At the r²SCAN, against HSE06's band edges level, Pd replacing Ga in β-gallium(III) selenide in Cc, no. 9 shows a defect's donor level, below the conduction-band bottom of 1.93 eV, a defect's acceptor level, above the valence-band top of 0.81 eV, a defect's deepest level, from the nearer band edge of 0.81 eV, a peak of the defect's emission of 1.07 eV and a defect's classical barrier to capture of 1.25 eV. At the r2SCAN level, the Sc$_{3}$Ni$_{2}$Si$_{3}$(041) surface in Cmcm, no. 63 (without spin polarization) shows a surface energy of 1.56 J/m2. At the RPBE level, the ordered PbSe$_{0.25}$S$_{0.75}$(01$\bar{1}$2) surface in R$\bar{3}$m, no. 166 shows an adsorption energy of O by RPBE of 1.83 eV, an adsorption energy of CO by RPBE of -0.03 eV and an adsorption energy of O less that of CO by RPBE of 1.87 eV. According to r²SCAN+rVV10, the silver tricyanomethanide(010) surface in Ima2, no. 46 has an ionization energy of 6.19 eV.